Formula; Space group; System; Functional; Remark; Result; experiment
TiPd₄Zn₃; P2₁/m, No. 11; -; r2SCAN; -; "shear modulus G 57 GPa; elastic modulus 152 GPa"; -
Sc6CoTe2; P-62m; -; r2SCAN; -; formation energy -0.69 eV per atom; -
Cu4Ga3AlTe8; P-4; -; r2SCAN; -; ε∞ (r2SCAN) 10.75; -
LiCa3NiO6; R-3c; -; r2SCAN; the magnetic order is undecided; "maximum local moment m_max 0.15 μB; magnetization 0.10 T; magnitude of the spin polarization at the Fermi level 100 %; ferromagnetic stabilization energy relative to the lowest competing magnetic order 1 meV per magnetic atom"; -
Hf3HgB4Bi; P3m1; -; PBEsol; -; "shear modulus G 67 GPa; elastic modulus 172 GPa"; -
ordered MgTe₀.₇₅S₀.₂₅; Pmm2, No. 25; -; HSEsol; -; formation energy -1.13 eV per atom; -
BaLu2O4; Cmcm; -; r2SCAN; -; incompressibility 133 GPa; -
Ga₂O₃; R3̄m, No. 166; spin polarisation off; r2SCAN+rVV10; -; formation energy -1.98 eV per atom; Ga2O3 (β, C2/m): formation enthalpy = -260.3 kcal/mol (298 K)
As₂S₁₅; C2/c, No. 15; -; r2SCAN+rVV10; -; "ρ 2.38 g/cm³; decomposition energy (negative if stable) 29 meV/atom; cohesive energy 3.10 eV per atom"; -
CmBN2; R-3c; -; r2SCAN; -; "ρ 9.95 g/cm³; decomposition energy (negative if stable) -4 meV/atom; cohesive energy 6.37 eV per atom"; -
K₄LiIrSn₉; I4mm, No. 107; -; r2SCAN+rVV10; -; mean atomic volume 34.8 Å^3/atom; -
Cs; Im-3m; no spin; r2SCAN+rVV10; -; formation energy 0.00 eV per atom; -
Nb3Ge; P42/n; -; r2SCAN; -; total magnetic moment per atom 0.00 μ_B/atom; -
Cu₂Au₉Be; Cmcm, No. 63; -; r2SCAN; -; mean atomic volume 15.9 Å^3/atom; -
AgCuBeSiTe₄; I4̄, No. 82; H at an interstitial site (Hᵢ); r2SCAN+rVV10, against HSE06's band edges; -; "depth of the donor charge transition level from the CBM 1.17 eV; acceptor transition level relative to the valence band maximum 0.57 eV; deepest defect level measured from the nearest band edge 0.57 eV; defect formation energy of interstitial hydrogen in the +1 charge state for EF at the top of the valence band 1.29 eV"; -
Mn₃Co₄Si(100) slab; I4/mmm, No. 139; -; r2SCAN; -; E_vac − EF 4.55 eV; -
YAuO₂; R3̄m, No. 166; -; HSE06; -; total magnetic moment per atom 0.00 μ_B/atom; -
CaBi₂O₆; P3̄1m, No. 162; -; r2SCAN+rVV10; -; "ρ 7.04 g/cm³; decomposition energy (negative if stable) 35 meV/atom; cohesive energy 4.25 eV per atom"; -
Mg₃TeSe₂; Immm, No. 71; -; r2SCAN+rVV10; -; formation energy -1.28 eV per atom; -
Zr30NiIn4CBi18; P31m; -; r2SCAN; -; incompressibility 100 GPa; -
Sr2CoAlO6; Fm-3m; (210) surface; r2SCAN; -; surface energy 0.96 J m-2; -
Ti₃Pt₂C₂; R3̄m, No. 166; -; r2SCAN; -; mean atomic volume 12.6 Å^3/atom; -
L12 Fe3Pt; Pm-3m; -; r2SCAN; -; mean formation energy of a set of vacancies 1.57 eV; -
Hf₅Be₂C₄; P6₃/mmc, No. 194; -; r2SCAN; -; "shear modulus G 160 GPa; elastic modulus 381 GPa"; -
Tl₅Te₃(301) slab; I4/mcm, No. 140; -; r2SCAN+rVV10; -; surface energy 0.39 J m-2; -
Ca13Cd4O17; P4/mmm; ion: Cu, by: interstitial, directions: 1; a search for hops corrected in HSE06 (with a learned potential, which alone relaxed some or all structures); here with no correction for the supercell's size; HSE06 diffusion barrier for interstitial copper along the most favourable path 3.09 eV; -
Mg₂ZnCrN₄; I4̄2m, No. 121; -; r2SCAN+rVV10; -; mean atomic volume 11.6 Å^3/atom; -
CsLi₂TlTiO₄; Ima2, No. 46; -; r2SCAN+rVV10, Reuss's bound at 300 K; -; BR (300 K, r2SCAN) 40.7 GPa; -
PaP₂(001) slab; P4/nmm, No. 129; -; r2SCAN; -; surface energy 0.80 J m-2; -
Pd3Ge2; Pnma; -; r2SCAN; -; "shear modulus G 50 GPa; elastic modulus 136 GPa"; -
Ta5MoTe4; Cmmm; (010) surface; LDA; -; E_vac − EF 3.92 eV; -
ordered ScTe₀.₇₅Se₀.₂₅; Cmmm, No. 65; -; r2SCAN; -; incompressibility 71 GPa; -